Computed values

Within PBEsol, FeNi (P4/mmm) (on the lattice of FePt) is found to have a mean distance to the closest neighbouring atom of 2.657 Å and a ⟨d⟩ from the Ni site to its 12 NNs of 2.666 Å.

InGa$_3$Al$_2$N$_6$ (Cm) (+2% biaxial strain in the (001) plane, other dimensions held) was studied in r2SCAN, where its mean distance to the closest neighbouring atom equals 1.950 Å, its smallest first-neighbour distance of gallium equals 1.928 Å and its longest Ga–X distance (X = first-shell neighbor) equals 2.032 Å.